Relaxed structures from a DFT study of these cases:
- N on O's site with added F near the interface of amorphous SiO2 on amorphous InGaZnO4
- N on O's site near the interface of amorphous SiO2 on amorphous InGaZnO4

They can include metastable forms and reference structures, such as a clean host or a free molecule. Learned potentials proposed many of the starting structures, and made any amorphous part.

A periodic cell (FGa20In20NO149Si35Zn20, charge +4), relaxed in r2SCAN:
246
Lattice="11 0 0 0 11 0 0 0 26.3236" pbc="T T T"
Si 9.373 10.126 0.106
O 7.684 9.964 0.259
O 4.693 10.217 0.272
O 6.751 1.875 0.426
Zn 0.578 5.742 0.413
Zn 8.867 2.136 0.535
O 9.834 0.564 0.551
O 4.697 3.748 0.603
O 1.623 7.445 0.561
Ga 6.3 0.138 0.729
O 2.159 2.459 0.707
O 2.056 10.362 0.84
O 9.687 5.956 0.922
In 5.506 5.755 0.963
O 10.128 9.048 1.099
O 6.732 7.438 1.219
In 8.816 7.555 1.732
Ga 0.935 8.782 1.829
Zn 3.024 3.859 1.886
O 9.086 3.313 2.07
O 1.13 4.755 2.124
In 1.855 1.012 2.176
Zn 4.444 9.486 2.409
O 6.013 10.813 2.502
Ga 10.735 3.649 2.74
O 4.228 5.454 2.662
O 2.664 8.498 2.832
O 5.943 2.839 3.119
O 10.902 7.561 3.144
O 0.68 10.306 3.15
Zn 7.803 2.524 3.203
O 0.494 2.099 3.337
O 3.167 2.572 3.433
O 8.179 8.598 3.443
O 3.47 10.938 3.391
O 6.971 5.489 3.504
Ga 5.424 4.474 3.733
Zn 0.84 5.976 3.701
Zn 3.56 7.008 3.709
Zn 7.517 10.379 3.686
In 5.019 1.223 3.98
Zn 6.713 7.369 3.95
O 8.559 0.971 4.056
O 5.053 8.277 4.205
Ga 2.175 9.856 4.15
O 10.399 4.616 4.385
In 10.609 0.65 4.574
In 9.761 8.204 4.809
In 8.418 4.895 4.998
O 2.315 6.195 4.998
Ga 2.516 2.24 5.133
O 6.349 10.973 5.219
O 1.681 0.606 5.431
O 7.249 3.234 5.501
O 4.805 4.77 5.465
O 8.037 6.931 5.549
Zn 5.062 9.557 5.63
O 2.195 8.99 5.712
O 9.828 10.028 5.71
O 4.249 1.978 5.904
In 7.934 1.265 6.198
O 10.072 1.963 6.177
Zn 10.852 3.753 6.193
O 10.881 7.116 6.236
O 1.849 3.582 6.285
Ga 3.147 5.019 6.338
Ga 1.678 7.437 6.461
Ga 5.596 3.443 6.618
Zn 6.946 6.399 6.958
O 9.31 4.86 7.136
O 4.162 10.226 7.131
In 2.036 10.497 7.261
O 6.192 1.825 7.486
O 2.641 6.32 7.563
Zn 9.877 9.885 7.624
Ga 4.588 0.908 7.68
O 6.531 4.781 7.743
Ga 9.96 6.541 7.738
O 6.102 7.989 7.811
O 4.013 3.971 7.856
O 7.876 10.691 8.019
Zn 10.488 1.72 8.153
O 9.01 8.099 8.163
O 1.506 8.672 8.312
O 0.278 10.996 8.299
O 2.842 1.291 8.42
O 8.624 2.207 8.354
N 4.983 7.458 8.358
Ga 2.446 3.121 8.46
Ga 8.012 3.948 8.52
Ga 7.54 9.04 8.713
O 0.606 3.252 8.804
O 0.171 6.064 9.011
Ga 7.101 1.209 9.162
O 4.435 8.161 9.155
O 5.231 0.585 9.526
In 1.973 7.003 9.461
Zn 5.114 4.216 9.629
O 6.715 3.115 9.784
Ga 10.676 4.461 9.889
O 8.853 4.972 9.86
Zn 0.915 9.7 9.981
O 3.252 3.312 10.269
O 7.015 9.002 10.432
F 3.452 6.023 10.637
O 6.152 5.819 10.728
In 5.105 9.885 10.697
In 3.077 1.25 10.774
O 10.363 10.495 10.758
O 7.748 0.694 10.869
O 2.959 10.188 10.931
O 9.837 2.716 11.234
O 1.345 8.087 11.176
Ga 7.927 5.798 11.327
In 7.75 2.651 11.548
O 0.487 4.985 11.458
Ga 10.629 1.09 11.691
Zn 2.13 3.943 11.698
In 8.549 9.914 11.668
O 1.304 1.837 11.832
Ga 4.915 6.443 11.883
O 8.902 7.262 11.878
O 4.712 8.264 12.142
In 0.152 6.922 12.448
O 5.855 2.553 12.461
O 7.989 4.446 12.641
O 5.451 10.771 12.612
Zn 10.201 3.993 12.751
In 2.637 8.958 12.835
O 3.561 1.486 12.917
O 9.87 0.157 13.195
Si 5.125 1.268 13.194
O 4.444 5.407 13.245
O 2.19 6.874 13.454
O 2.221 4.162 13.604
O 10.4 8.57 13.595
Ga 5.729 9.006 13.647
O 7.54 9.649 13.597
O 1.353 10.386 13.739
O 10.286 5.623 13.822
Zn 8.543 7.846 13.78
In 1.833 2.002 14.016
Si 3.001 5.544 14.023
O 10.798 2.672 14.097
O 6.505 7.333 14.145
Si 10.791 10.077 14.055
O 8.224 2.132 14.288
In 6.566 3.53 14.252
Zn 7.433 0.356 14.579
O 4.117 9.234 14.586
O 5.716 1.435 14.685
Si 9.561 2.587 15.132
Si 9.784 5.534 15.346
O 6.386 5.001 15.539
Si 6.867 6.508 15.527
O 8.549 6.63 15.463
O 9.165 4.072 15.65
O 3.312 5.66 15.598
O 10.306 10.177 15.608
O 2.177 2.038 15.967
Si 4.059 9.648 16.195
O 0.032 5.816 16.279
O 9.854 1.619 16.371
O 5.495 10.38 16.43
O 2.785 10.555 16.51
O 7.925 10.904 16.541
Si 9.569 0.067 16.731
O 6.408 7.306 16.833
O 4.38 3.666 16.978
Si 3.53 5.041 17.081
Si 2.473 1.026 17.163
O 4.052 8.378 17.169
Si 6.513 0.166 17.406
O 6.262 1.76 17.442
O 2.052 4.838 17.721
Si 0.577 5.505 17.766
Si 5.159 7.427 17.877
Si 4.924 2.534 17.994
O 4.415 6.01 18.04
O 3.767 1.412 18.077
O 1.233 0.963 18.178
O 9.975 10.71 18.228
O 0.608 6.976 18.421
O 10.544 4.524 18.526
O 6.562 10.545 18.877
Si 10.948 0.71 19.099
O 5.794 8.047 19.238
O 10.056 2.038 19.331
O 5.329 3.178 19.412
O 2.639 8.01 19.747
Si 10.332 3.552 19.805
Si 1.158 7.366 19.872
Si 5.897 9.521 19.951
O 4.367 9.9 20.321
O 0.391 0.066 20.49
O 3.132 4.117 20.463
O 0.194 8.446 20.58
O 0.678 3.485 20.687
Si 4.706 3.909 20.702
O 9.101 4.108 20.72
O 1.244 6.025 20.755
O 5.33 5.39 20.933
Si 3.37 8.8 20.961
Si 1.759 4.56 21.165
O 6.699 9.607 21.34
Si 0.673 9.768 21.394
O 2.237 9.593 21.795
O 4.132 7.68 21.866
O 4.945 3.012 22.025
Si 5.069 6.398 22.168
Si 8.826 3.935 22.3
O 7.519 3.044 22.573
O 6.524 6.942 22.578
O 6.059 0.805 22.78
O 1.941 4.616 22.766
O 10.857 9.903 22.757
Si 6.741 10.338 22.807
O 8.965 8.042 22.874
Si 6.09 2.397 22.977
O 10.176 3.337 22.959
O 8.609 5.379 23.099
O 8.324 10.604 23.077
Si 7.947 6.872 23.284
O 4.403 5.52 23.39
Si 9.456 9.511 23.4
Si 2.969 4.971 23.941
O 6.082 9.454 23.981
O 5.75 2.78 24.527
Si 10.623 3.332 24.513
O 0.784 2.237 24.769
O 3.036 3.597 24.817
O 2.418 6.226 24.839
O 7.723 6.937 24.91
O 9.702 9.5 24.99
O 10.975 4.815 25.113
O 2.878 9.008 25.108
O 3.031 0.83 25.169
O 9.179 3.084 25.262
Si 2.275 2.282 25.408
In 8.782 5.171 25.585
In 6.282 8.383 25.667
Si 2.831 7.501 25.753
Si 3.14 10.392 25.932
Si 5.966 3.181 26.069
O 6.917 4.511 26.249
O 4.391 7.25 26.243

A periodic cell (FGa20In20NO149Si35Zn20, charge +2, net moment 2 μB), relaxed in r2SCAN:
246
Lattice="11 0 0 0 11 0 0 0 26.3236" pbc="T T T"
Si 9.345 10.12 0.113
O 4.763 10.29 0.088
O 7.654 9.995 0.213
O 6.749 1.925 0.435
O 9.804 0.58 0.481
Zn 0.503 5.803 0.537
O 1.577 7.501 0.53
Zn 8.868 2.17 0.611
O 4.671 3.78 0.589
Ga 6.293 0.186 0.707
O 2.182 2.53 0.739
O 2.119 10.441 0.839
In 5.429 5.814 0.919
O 9.602 6.037 0.979
O 6.668 7.482 1.16
O 10.046 9.066 1.165
In 8.676 7.588 1.848
Ga 0.921 8.772 1.881
Zn 3.021 3.917 1.957
O 9.072 3.32 2.146
In 1.906 1.044 2.197
O 1.103 4.794 2.191
O 6.03 10.84 2.475
Zn 4.593 9.44 2.638
O 4.281 5.48 2.679
Ga 10.715 3.675 2.83
O 2.72 8.508 2.825
O 5.964 2.94 3.142
O 10.97 7.564 3.133
O 0.727 10.305 3.163
O 0.5 2.1 3.335
Zn 7.838 2.597 3.4
O 3.512 10.977 3.39
O 3.166 2.595 3.451
O 8.167 8.6 3.597
Zn 7.497 10.389 3.713
Ga 5.525 4.597 3.783
O 7.021 5.67 3.844
Zn 3.637 7.045 3.754
Zn 0.825 5.978 3.851
In 5.049 1.281 3.984
O 8.605 0.935 4.088
Ga 2.246 9.859 4.143
O 5.111 8.301 4.253
O 10.389 4.604 4.472
In 10.654 0.664 4.609
Zn 6.855 7.49 4.657
In 9.901 8.249 4.81
O 2.398 6.208 5.004
O 6.316 0.017 5.203
Ga 2.544 2.263 5.159
In 8.407 4.944 5.314
O 1.714 0.639 5.449
O 7.312 3.15 5.463
O 4.824 4.797 5.515
O 2.334 9.03 5.717
O 8.498 6.949 5.835
Zn 5.15 9.513 5.847
O 10.037 10.028 5.791
O 4.271 2.032 5.918
In 7.972 1.212 6.221
O 10.125 1.941 6.245
O 0.059 7.088 6.152
O 1.889 3.596 6.326
Zn 10.887 3.739 6.251
Ga 3.153 5.035 6.335
Ga 1.777 7.516 6.524
Ga 5.625 3.426 6.615
O 6.328 8.24 6.855
O 4.133 10.302 7.244
O 9.459 4.795 7.277
In 2.026 10.547 7.277
Zn 5.984 6.485 7.425
O 6.194 1.822 7.497
O 6.701 4.784 7.509
Ga 9.841 6.688 7.504
O 2.717 6.328 7.582
Ga 4.551 0.986 7.726
Zn 9.964 9.924 7.725
O 4.077 3.987 7.923
O 7.905 10.75 7.884
Zn 10.5 1.778 8.249
O 1.459 8.713 8.241
Ga 7.408 8.972 8.152
O 9.112 8.238 8.272
O 2.796 1.363 8.423
O 8.636 2.222 8.407
O 0.319 0.067 8.462
Ga 2.454 3.183 8.471
Ga 8.028 3.966 8.53
O 0.623 3.36 8.831
O 0.115 6.287 8.892
N 4.911 7.057 8.994
Ga 7.099 1.16 9.113
O 4.143 8.024 9.232
In 1.981 7.075 9.437
O 5.142 0.659 9.581
O 6.71 3.114 9.748
Ga 10.683 4.719 9.7
Zn 5.042 4.063 9.808
O 8.835 4.935 9.924
O 6.852 8.946 9.931
Zn 0.911 9.734 10.009
O 3.216 3.292 10.321
In 4.985 9.76 10.448
O 7.715 0.56 10.781
In 3.066 1.222 10.78
O 6.083 5.619 10.837
F 3.251 5.934 10.797
O 2.87 10.161 10.872
O 10.326 10.321 10.941
O 1.321 8.068 11.189
Ga 7.872 5.744 11.347
In 8.395 9.586 11.253
O 9.78 2.51 11.372
O 0.392 4.991 11.395
In 7.741 2.55 11.478
Zn 2.001 3.925 11.667
O 8.741 7.316 11.816
Ga 10.568 0.927 11.853
O 1.267 1.725 11.874
Ga 4.817 6.379 11.864
O 4.692 8.204 12.072
O 5.848 2.482 12.389
O 5.374 10.677 12.425
In 0.194 6.885 12.486
O 7.981 4.375 12.626
Zn 10.143 3.928 12.681
In 2.647 8.934 12.785
O 3.579 1.434 12.935
Si 5.155 1.152 13.103
O 4.448 5.397 13.302
O 7.538 9.595 13.335
O 9.896 0.137 13.45
O 2.186 6.844 13.475
Ga 5.72 9.007 13.513
O 2.207 4.139 13.573
O 10.392 8.462 13.675
O 10.242 5.571 13.78
Zn 8.51 7.86 13.75
O 1.357 10.261 13.774
In 1.84 1.984 13.999
Si 2.989 5.506 14.028
O 10.846 2.724 14.124
Si 10.807 9.963 14.147
In 6.584 3.457 14.178
O 6.491 7.367 14.175
Zn 7.691 0.285 14.311
O 8.273 2.147 14.285
O 5.856 1.248 14.548
O 4.124 9.235 14.507
Si 9.607 2.572 15.137
Si 9.773 5.5 15.317
O 8.533 6.584 15.435
O 6.382 4.944 15.46
Si 6.854 6.458 15.493
O 3.257 5.606 15.614
O 9.197 4.04 15.703
O 10.376 10.026 15.73
O 2.174 1.977 15.962
Si 4.067 9.602 16.119
O 0.025 5.818 16.247
O 9.91 1.549 16.334
O 5.49 10.325 16.39
O 7.946 10.875 16.439
O 2.798 10.496 16.499
Si 9.579 0.011 16.723
O 6.421 7.181 16.855
O 4.348 3.644 17.002
Si 3.491 5.012 17.098
O 4.062 8.301 17.055
Si 2.47 0.961 17.152
Si 6.532 0.148 17.288
O 6.238 1.739 17.355
O 2.009 4.812 17.739
Si 0.55 5.519 17.742
Si 5.147 7.389 17.84
Si 4.917 2.488 17.975
O 3.759 1.367 18.07
O 4.365 5.994 18.058
O 1.232 0.869 18.177
O 9.906 10.725 18.259
O 0.616 7.002 18.375
O 10.501 4.579 18.539
O 6.596 10.55 18.78
Si 10.928 0.699 19.095
O 5.768 8.071 19.183
O 10.089 2.066 19.302
O 5.348 3.111 19.401
O 2.655 8.1 19.656
Si 10.321 3.578 19.801
Si 1.206 7.393 19.81
Si 5.926 9.554 19.874
O 4.405 9.95 20.281
O 0.334 0.063 20.506
O 3.134 4.003 20.451
O 0.228 8.43 20.565
O 0.66 3.533 20.687
Si 4.717 3.858 20.684
O 9.092 4.091 20.741
O 1.38 6.043 20.661
O 5.283 5.366 20.881
Si 3.396 8.847 20.894
Si 1.793 4.564 21.131
O 6.753 9.661 21.249
Si 0.68 9.76 21.387
O 2.261 9.63 21.737
O 4.138 7.694 21.773
O 4.987 2.999 22.022
Si 5.062 6.406 22.102
Si 8.837 3.948 22.331
O 6.538 6.928 22.455
O 7.55 3.03 22.605
O 1.95 4.664 22.728
O 6.099 0.798 22.798
O 10.894 9.843 22.772
Si 6.787 10.331 22.75
O 8.965 8.032 22.863
Si 6.115 2.392 23.002
O 10.189 3.392 23.015
O 8.369 10.594 23.044
O 8.591 5.396 23.09
O 4.397 5.566 23.349
Si 7.913 6.884 23.258
Si 9.476 9.486 23.412
Si 2.95 5.055 23.918
O 6.13 9.371 23.851
O 5.747 2.799 24.535
Si 10.608 3.417 24.584
O 2.383 6.346 24.739
O 0.777 2.331 24.828
O 3.01 3.702 24.824
O 7.64 6.953 24.866
O 9.701 9.467 25.003
O 2.842 9.095 25.086
O 3.025 0.926 25.156
O 10.949 4.909 25.172
O 9.17 3.158 25.332
Si 2.279 2.373 25.442
In 8.743 5.252 25.629
In 6.222 8.458 25.645
Si 2.776 7.582 25.715
Si 3.166 10.475 25.912
Si 5.956 3.218 26.083
O 4.332 7.297 26.192
O 6.882 4.566 26.25

A periodic cell (FGa20In20NO149Si35Zn20, charge +1, net moment 1 μB), relaxed in r2SCAN:
246
Lattice="11 0 0 0 11 0 0 0 26.3236" pbc="T T T"
Si 9.311 10.106 0.1
O 4.713 10.295 0.115
O 7.618 9.997 0.183
O 9.772 0.575 0.426
O 6.707 1.911 0.406
Zn 0.454 5.79 0.524
O 1.542 7.484 0.507
Zn 8.816 2.157 0.567
O 4.641 3.778 0.572
Ga 6.265 0.175 0.716
O 2.158 2.508 0.699
O 2.043 10.426 0.78
In 5.422 5.82 0.924
O 9.552 6.027 0.971
O 6.66 7.49 1.159
O 9.999 9.073 1.175
Zn 3 3.885 1.93
In 8.664 7.584 1.891
Ga 0.905 8.761 1.856
O 1.048 4.722 2.138
In 1.871 1.019 2.154
O 9.027 3.214 2.164
O 6.054 10.826 2.488
Zn 4.602 9.416 2.615
O 4.289 5.433 2.663
Ga 10.678 3.602 2.811
O 2.697 8.505 2.784
O 10.918 7.513 3.056
O 0.718 10.273 3.126
O 6.009 2.869 3.182
O 0.459 2.031 3.324
O 3.499 10.965 3.271
Zn 7.859 2.445 3.449
O 3.174 2.558 3.414
Zn 3.668 7.053 3.674
O 8.16 8.553 3.677
Ga 5.511 4.53 3.77
Zn 0.758 5.916 3.783
Zn 7.376 10.283 3.846
O 6.972 5.644 3.907
In 5.009 1.232 3.977
Ga 2.249 9.879 4.11
O 8.557 0.797 4.23
O 5.132 8.275 4.209
O 10.325 4.541 4.433
In 10.651 0.589 4.633
O 2.356 6.212 4.8
Zn 6.817 7.431 4.829
In 9.954 8.18 4.795
Ga 2.545 2.237 5.13
In 8.404 4.943 5.285
O 6.138 10.931 5.271
O 1.777 0.577 5.378
O 4.744 4.598 5.468
O 7.321 3.122 5.57
O 2.677 9.063 5.665
O 8.579 6.945 5.846
O 10.631 9.82 5.782
Zn 5.01 9.362 5.933
O 4.267 1.978 5.95
O 1.771 3.64 6.034
Ga 3.036 5.027 6.087
O 0.195 6.983 6.098
Zn 10.826 3.615 6.244
In 7.917 1.158 6.348
O 10.117 1.812 6.293
Ga 1.887 7.592 6.441
Ga 5.694 3.406 6.594
O 6.163 7.938 6.901
O 9.397 4.729 7.234
O 3.237 6.543 7.176
In 1.972 10.477 7.232
O 8.14 10.388 7.432
Ga 9.993 6.571 7.479
O 6.107 1.802 7.644
Zn 10.014 9.75 7.641
O 4.231 10.121 7.604
Ga 4.486 0.944 7.716
O 6.445 4.717 7.775
O 3.582 4.032 7.893
Ga 7.484 8.723 7.936
Zn 5.103 6.697 7.96
O 1.609 8.562 8.136
O 2.715 1.274 8.165
Zn 10.338 1.56 8.315
O 9.205 8.042 8.3
O 8.486 2.123 8.383
Ga 8.033 3.954 8.537
O 0.312 10.912 8.476
Ga 2.23 2.927 8.687
O 0.415 6.039 8.693
O 0.431 3.185 8.78
N 3.757 4.951 8.955
Ga 6.841 1.41 9.411
In 2.255 6.898 9.36
O 4.301 7.522 9.629
O 6.825 9.028 9.644
O 5.019 0.686 9.717
Ga 10.747 4.662 9.696
Zn 5.455 4.457 9.756
In 4.745 9.557 9.797
O 8.924 4.955 9.866
O 6.832 3.206 10.004
Zn 0.933 9.65 10.035
O 3.054 3.029 10.349
O 6.25 5.989 10.737
O 7.667 0.618 10.842
O 2.855 10.129 10.801
O 10.321 10.336 10.902
In 8.365 9.591 10.967
In 3.254 1.126 11.103
O 1.372 7.991 11.065
F 3.129 5.88 11.174
Ga 7.993 5.78 11.311
O 9.773 2.49 11.445
O 0.482 4.954 11.358
Ga 4.815 6.787 11.521
Zn 2.197 4.058 11.668
O 8.971 7.283 11.71
Ga 10.615 0.896 11.881
In 7.747 2.519 11.893
O 1.313 1.624 12.03
O 4.791 8.568 12.093
O 5.711 2.483 12.4
In 0.19 6.917 12.401
Zn 10.406 3.871 12.664
O 7.76 4.534 12.656
In 2.702 8.951 12.789
O 7.614 9.483 12.913
O 3.621 1.109 13.181
O 4.6 5.744 13.183
O 9.947 0.073 13.462
O 2.196 6.913 13.49
Si 5.136 1.542 13.63
O 2.459 4.192 13.554
Zn 8.54 7.886 13.609
Ga 5.784 9.224 13.608
O 5.967 0.143 13.731
O 10.248 5.537 13.691
O 10.435 8.408 13.722
O 1.385 10.195 13.801
Zn 7.949 0.165 13.916
In 6.031 4.219 13.939
Si 3.123 5.649 13.975
In 1.879 2.029 14.077
O 8.221 2.083 14.097
O 10.845 2.714 14.169
Si 10.852 9.9 14.189
O 6.639 7.739 14.43
O 4.089 9.22 14.555
O 5.16 2.558 14.853
Si 9.476 2.564 15.039
Si 9.776 5.479 15.239
O 8.667 6.675 15.448
O 9.103 4.051 15.582
O 6.393 5.294 15.586
O 3.431 5.675 15.559
Si 7.01 6.738 15.669
O 10.379 10.033 15.75
O 2.099 2.036 16.046
Si 4.057 9.692 16.128
O 0.066 5.717 16.158
O 9.761 1.563 16.27
O 5.392 10.587 16.313
O 2.748 10.529 16.537
O 7.91 10.795 16.458
Si 9.52 0.021 16.697
O 4.388 3.741 17.11
Si 3.597 5.126 17.078
O 6.655 7.422 17.082
O 4.219 8.459 17.143
Si 2.474 1.004 17.199
Si 6.524 0.192 17.27
O 6.322 1.788 17.424
O 2.096 4.971 17.689
Si 0.587 5.545 17.668
Si 5.267 7.506 17.923
Si 4.972 2.529 17.974
O 4.473 6.111 18.028
O 3.803 1.411 18.052
O 9.913 10.77 18.23
O 1.272 0.914 18.273
O 0.565 7.036 18.305
O 10.577 4.581 18.495
O 6.503 10.527 18.745
Si 10.91 0.729 19.091
O 10.071 2.097 19.291
O 5.375 3.096 19.445
O 5.747 8.084 19.366
O 2.605 8.141 19.622
Si 1.158 7.42 19.744
Si 10.334 3.609 19.763
Si 5.885 9.615 19.924
O 4.359 9.988 20.345
O 3.124 4.036 20.414
O 0.248 0.076 20.519
O 0.172 8.438 20.523
O 1.346 6.063 20.591
O 0.652 3.548 20.684
Si 4.7 3.868 20.676
O 9.101 4.148 20.691
O 5.267 5.377 20.881
Si 3.338 8.86 20.883
Si 1.781 4.599 21.087
O 6.739 9.782 21.277
Si 0.614 9.759 21.364
O 2.191 9.627 21.727
O 4.046 7.684 21.768
O 4.929 3.027 22.04
Si 5.016 6.428 22.082
Si 8.809 3.982 22.271
O 6.48 6.989 22.431
O 7.516 3.061 22.523
O 1.942 4.717 22.686
O 8.903 8.054 22.848
O 10.841 9.83 22.761
Si 6.753 10.385 22.797
O 6.07 0.85 22.871
Si 6.09 2.448 22.992
O 10.143 3.417 22.985
O 8.538 5.42 23.04
O 8.333 10.622 23.124
Si 7.855 6.899 23.225
O 4.389 5.581 23.348
Si 9.435 9.487 23.423
Si 2.941 5.051 23.892
O 6.072 9.403 23.867
O 5.766 2.9 24.519
Si 10.565 3.431 24.551
O 2.372 6.318 24.747
O 0.737 2.346 24.795
O 2.986 3.678 24.772
O 7.577 6.94 24.837
O 9.683 9.415 25.01
O 2.986 0.907 25.115
O 10.901 4.925 25.138
O 2.835 9.072 25.067
O 9.13 3.17 25.308
Si 2.245 2.359 25.401
In 8.705 5.269 25.605
In 6.198 8.458 25.642
Si 2.756 7.565 25.708
Si 3.127 10.462 25.889
Si 5.939 3.231 26.087
O 4.31 7.293 26.204
O 6.881 4.56 26.316

A periodic cell (FGa20In20NO149Si35Zn20, charge -1, net moment 1 μB), relaxed in r2SCAN:
246
Lattice="11 0 0 0 11 0 0 0 26.3236" pbc="T T T"
O 4.761 10.31 0.013
O 7.624 9.98 0.145
Si 9.314 10.067 0.107
O 9.777 0.54 0.417
O 6.733 1.896 0.391
O 1.523 7.486 0.485
Zn 8.845 2.133 0.602
O 4.64 3.742 0.558
Zn 0.455 5.774 0.579
Ga 6.281 0.163 0.711
O 2.145 2.523 0.695
O 2.107 10.465 0.767
In 5.394 5.803 0.935
O 9.553 6.01 0.99
O 6.647 7.468 1.145
O 9.972 9.02 1.182
In 8.631 7.534 1.94
Ga 0.876 8.685 1.908
Zn 2.973 3.884 1.967
In 1.872 1.01 2.163
O 9.007 3.238 2.162
O 1.044 4.732 2.188
O 6.055 10.778 2.466
O 4.264 5.396 2.661
Zn 4.617 9.359 2.663
Ga 10.657 3.612 2.838
O 2.668 8.44 2.798
O 5.984 2.848 3.132
O 10.913 7.454 3.086
O 0.704 10.235 3.101
O 0.4 2.001 3.272
O 3.507 10.915 3.261
O 3.11 2.518 3.402
Zn 7.836 2.475 3.467
Zn 3.635 6.986 3.716
O 8.149 8.542 3.699
Ga 5.529 4.508 3.768
O 6.99 5.636 3.885
Zn 0.759 5.888 3.924
Zn 7.383 10.281 3.854
In 5.01 1.206 3.963
Ga 2.235 9.852 4.098
O 8.537 0.816 4.223
O 5.114 8.207 4.21
O 10.322 4.51 4.479
In 10.619 0.598 4.63
In 9.951 8.182 4.811
O 2.395 6.138 4.929
Zn 6.812 7.402 4.862
Ga 2.528 2.214 5.141
O 1.732 0.552 5.32
In 8.367 4.917 5.343
O 6.13 10.89 5.253
O 4.737 4.576 5.427
O 7.25 3.128 5.571
O 2.652 9.022 5.651
O 10.606 9.838 5.791
O 4.24 1.891 5.871
O 8.59 6.932 5.859
Zn 5.007 9.319 5.913
O 0.203 6.975 6.084
O 1.79 3.576 6.17
O 10.089 1.813 6.317
Zn 10.817 3.619 6.306
Ga 3.118 4.939 6.276
In 7.888 1.203 6.352
Ga 1.933 7.51 6.432
Ga 5.581 3.465 6.705
O 6.165 7.923 6.884
In 1.897 10.458 7.18
O 9.386 4.731 7.268
O 3.219 6.466 7.349
Ga 9.968 6.587 7.462
O 8.094 10.441 7.468
Ga 4.457 0.917 7.61
O 6.078 1.795 7.596
Zn 9.964 9.803 7.641
O 4.226 10.091 7.55
O 6.468 4.877 7.682
O 3.888 3.882 7.848
Ga 7.47 8.737 7.905
Zn 5.26 6.552 8.029
O 2.685 1.216 8.059
O 1.581 8.573 8.103
O 9.19 8.076 8.281
Zn 10.326 1.632 8.351
O 8.443 2.2 8.431
Ga 2.378 2.95 8.503
O 0.272 10.938 8.484
Ga 7.907 4.026 8.575
O 0.336 6.092 8.704
O 0.544 3.196 8.793
In 2.212 6.966 9.321
Ga 6.778 1.437 9.368
O 4.384 7.54 9.572
O 6.83 9.018 9.63
O 5.006 0.652 9.668
Ga 10.757 4.655 9.661
In 4.74 9.565 9.66
O 6.602 3.256 9.928
Zn 4.875 4.148 9.902
O 8.915 4.872 9.908
Zn 0.892 9.673 10.01
O 3.187 2.838 10.22
N 3.19 5.232 10.246
O 6.283 5.935 10.629
O 7.618 0.678 10.822
O 2.847 10.057 10.779
In 8.352 9.66 10.89
O 10.306 10.38 10.916
In 3.245 1.03 11.097
O 1.291 8.02 11.056
Ga 7.988 5.788 11.271
O 0.419 4.945 11.369
F 3.174 6.371 11.416
Ga 5.02 6.919 11.4
O 9.747 2.494 11.457
Zn 2.176 4.005 11.476
O 8.971 7.277 11.699
In 7.703 2.603 11.782
Ga 10.629 0.932 11.883
O 1.329 1.675 12.005
O 4.843 8.618 12.1
O 5.703 2.523 12.4
In 0.155 6.906 12.382
O 7.763 4.555 12.646
Zn 10.353 3.9 12.66
In 2.709 8.901 12.746
O 7.622 9.536 12.852
O 3.627 1.125 13.184
O 4.659 5.766 13.174
O 2.496 4.209 13.408
O 9.993 0.107 13.477
O 2.184 6.923 13.549
Zn 8.538 7.932 13.549
Si 5.138 1.576 13.624
Ga 5.812 9.275 13.596
O 5.985 0.188 13.744
O 10.218 5.559 13.715
O 10.417 8.417 13.718
Zn 7.979 0.236 13.765
O 1.409 10.152 13.773
In 6.037 4.258 13.926
Si 3.161 5.647 13.907
In 1.917 2.154 14.034
O 8.233 2.12 14.077
O 10.858 2.756 14.173
Si 10.877 9.9 14.173
O 6.718 7.799 14.431
O 4.122 9.231 14.55
O 5.154 2.595 14.849
Si 9.483 2.578 15.027
Si 9.774 5.487 15.264
O 3.426 5.594 15.51
O 8.696 6.688 15.542
O 9.107 4.054 15.608
O 6.405 5.345 15.578
Si 7.044 6.778 15.672
O 10.418 10.036 15.744
O 2.136 2.095 16.017
Si 4.069 9.72 16.105
O 0.091 5.69 16.16
O 9.767 1.564 16.256
O 5.411 10.597 16.322
O 2.765 10.576 16.499
O 7.939 10.771 16.504
Si 9.546 0.018 16.679
Si 3.616 5.116 17.041
O 4.446 3.758 17.125
O 6.637 7.478 17.069
O 4.19 8.5 17.148
Si 2.5 1.05 17.157
Si 6.551 0.189 17.273
O 6.36 1.788 17.428
O 2.125 4.947 17.684
Si 0.618 5.525 17.66
Si 5.246 7.536 17.898
O 3.826 1.429 18.032
Si 5.011 2.53 17.971
O 4.462 6.138 17.983
O 1.302 0.965 18.242
O 9.966 10.768 18.212
O 0.603 7.022 18.294
O 10.608 4.575 18.508
O 6.496 10.54 18.758
Si 10.954 0.731 19.067
O 10.097 2.085 19.298
O 5.725 8.091 19.356
O 5.406 3.078 19.454
O 2.629 8.144 19.624
Si 1.188 7.409 19.733
Si 10.354 3.597 19.768
Si 5.888 9.615 19.927
O 3.139 3.999 20.406
O 4.37 9.992 20.378
O 0.313 0.06 20.485
O 0.193 8.42 20.512
O 1.384 6.049 20.571
O 0.668 3.539 20.696
Si 4.716 3.846 20.678
O 9.115 4.126 20.69
O 5.264 5.362 20.878
Si 3.356 8.849 20.897
Si 1.807 4.586 21.081
O 6.766 9.767 21.264
Si 0.631 9.745 21.351
O 2.2 9.6 21.742
O 4.064 7.669 21.77
O 4.943 3.007 22.04
Si 5.034 6.413 22.086
Si 8.819 3.969 22.274
O 6.505 6.967 22.408
O 7.527 3.043 22.515
O 1.97 4.722 22.673
O 10.835 9.834 22.731
O 8.918 8.042 22.841
Si 6.767 10.36 22.792
O 6.084 0.827 22.857
Si 6.104 2.425 22.996
O 10.15 3.409 22.994
O 8.55 5.412 23.014
O 8.343 10.607 23.128
Si 7.87 6.886 23.227
O 4.409 5.574 23.351
Si 9.447 9.473 23.427
O 6.09 9.354 23.832
Si 2.947 5.072 23.895
O 5.777 2.875 24.515
Si 10.573 3.429 24.566
O 2.367 6.362 24.697
O 0.754 2.349 24.777
O 2.983 3.707 24.777
O 7.59 6.925 24.83
O 9.717 9.398 25.005
O 3.009 0.938 25.085
O 2.833 9.092 25.052
O 10.91 4.921 25.152
O 9.145 3.152 25.324
Si 2.256 2.376 25.407
In 8.705 5.253 25.641
In 6.181 8.453 25.647
Si 2.742 7.587 25.698
Si 3.158 10.49 25.865
Si 5.947 3.211 26.09
O 4.291 7.288 26.191
O 6.869 4.555 26.295
